Computed values

YbZn11 (space group #141) by hybrid DFT (HSE06) (remark: doubtful: it includes the strain energy of another functional's geometry) → E_form -0.16 eV per atom
FeCoPd2 (space group #139), neutral vacancy on the Pd sublattice, 32-atom host supercell by DFT (r2SCAN) → mean density of states in a window of roughly ±0.4 eV centred on EF 0.562 states/eV per atom, near-EF spin polarization -53.91 %, net μ_spin per cell 47.28 μB, maximum spin magnetic moment on a single atom 3.379 μB